Computed values

Calculations on ScGaAl2N4 (space group C2/m) with DFT-r2SCAN yield an electron band mass of 0.52 mₑ.
Calculations on AlGaS2Se (space group Cmc21) (-1.6% biaxial strain in the (010) plane) with GLLB-SC (remark: doubtful) yield an electron band mass of 0.43 mₑ.
With DFT-r2SCAN, we obtain for CdGe3Se2Te2 (space group R3m) an electron band mass of 0.17 mₑ.
With DFT-PBEsol, we obtain for Rb2GeClBr5 (space group I4mm) (+2.4% (001) biaxial strain) an electron band mass of 0.35 mₑ.
Calculations on NaAgTe (space group Cmme) with DFT-PBEsol yield an electron band mass of 0.39 mₑ.
With LAK, we obtain for CaCrO4 (space group Imma) (remark: doubtful) an electron band mass of 2.68 mₑ.
Calculations on Si3C4 (space group C2/m) (strained +3% in shear between [100] and [010]) with DFT-PBEsol yield an electron band mass of 0.38 mₑ.
With DFT-r2SCAN, we obtain for In2O3 (indium(III) oxide) (space group C2/m) (+3% (001) biaxial strain) an electron band mass of 0.17 mₑ. When unstrained In2O3 (Ia-3) is measured, the electron mass is 0.3 m_e (crystalline).
Calculations on ScGaMgO4 (space group R3m) with DFT (LDA) yield an electron band mass of 0.41 mₑ.
Calculations on BeCd3S4 (space group I-42m) with AM05 yield an electron band mass of 0.18 mₑ.
Calculations on K5CuO2Te (space group P4/mmm) with DFT-r2SCAN (remark: doubtful) yield an electron band mass of 0.72 mₑ.
Calculations on ordered Si1.5Ge0.5C (space group Cmc2_1) (uniaxial ε_[100] = +1%, ε⊥ = 0) with DFT-r2SCAN yield an electron band mass of 0.31 mₑ.
Calculations on C16H10ZnN4O2 (space group P-1) (at p = 4 GPa) with r2SCAN+D3(BJ) (remark: doubtful) yield an electron band mass of 5.46 mₑ.
With DFT (LDA), we obtain for ε-tellurium tetraiodide (+1.2% (001) biaxial strain) an electron band mass of 1.34 mₑ.
With DFT-PBEsol, we obtain for monoclinic zirconium dioxide (space group P2_1/c) (strained +3% in shear between [010] and [100]) an electron band mass of 1.43 mₑ.
With DFT-r2SCAN, we obtain for NaSrRhF6 (space group P312) (+1.6% (0001) biaxial strain) (remark: doubtful) an electron band mass of 4.96 mₑ.
With r2SCAN+rVV10, we obtain for C3H3BrN2O3 (space group P21/m) (+0.5% biaxial strain in the (001) plane) an electron band mass of 4.26 mₑ.
With vdW-DF-cx, we obtain for LuScC3N6 (space group Cm) an electron band mass of 0.88 mₑ.
With DFT-PBEsol, we obtain for monoclinic AlNbO4 (space group C2/m) (+3% shear strain between [100] and [010]) (remark: doubtful) an electron band mass of 1.30 mₑ.
Calculations on Mg3Cd2ZnTe6 (space group P3m1) with MGGAC yield an electron band mass of 0.24 mₑ.
With DFT-PBEsol, we obtain for BeZn3Se2Te2 (space group Pmm2) an electron band mass of 0.12 mₑ.
Calculations on LuCuO2 (space group R-3m) with TASK yield an electron band mass of 0.70 mₑ.
With rev-vdW-DF2, we obtain for W2HfS5Te (space group Cm) (remark: doubtful: the gap is so narrow that the bands may be inverted) an electron band mass of 1.40 mₑ.
Calculations on 2H-CuGaO2 (space group P63/mmc) (+2% uniaxial strain along [0001]) with DFT-PBEsol yield an electron band mass of 0.44 mₑ.